DFT results

A surface Rh atom (bonded to 9 Rh, and to O of the adsorbate; 0.1 Å above the adsorbate-free surface's top heavy atom; one of 2 alike) beside intact adsorbed MoO2Cl2 on bare Rh(111) (coverage 1.01 per nm²) was studied in PBEsol ΔSCF on r2SCAN+rVV10 geometries (remark: its lab check passed, but had no case like this; at best metastable, as a reacted form is lower), where its binding energy of the Rh 3d5/2 photoemission line (zero at the Fermi level, calibrated using one measured line) equals 307.09 eV and its Rh 3d5/2 chemical shift referenced to the substrate's own Rh 3d5/2 line equals -0.12 eV.